formula; space group; system; theory; atomic volume [Å³ per atom]
intermetallic Mg4AgAl3; P4/mmm; -; r2SCAN meta-GGA; 19
potassium palladium mercury chloride K2PdHg2Cl8; C2/m; -1.5% biaxial strain in the (100) plane; GGA-PBEsol; 26
intermetallic Rh4Ru; R-3m; -; PET-OMat-S (machine-learned potential); 14
Ba2ZrGeO6; P4/mmm; P4/mmm order with 67% unlike pairs; N12; 13